Calculated properties

Compound & Symmetry & Method & Lowest optical phonon at the zone centre (negative if imaginary) [cm⁻¹] \\
\hline
ordered Sn0.4Ge0.6Se0.4Te0.6 & No. 8 & SevenNet-0 (machine-learned potential) & 24.33 \\
ordered BiSbS1.5Te1.5 & No. 8 & PET-OMat-S+D3(BJ) (machine-learned potential) & 33.83 \\